First-principles data

When C31H19N3 [No. 9] (-1.5% biaxial strain in the (001) plane, other dimensions held) is calculated with rVV10, the theoretical E_gap is 2.19 eV.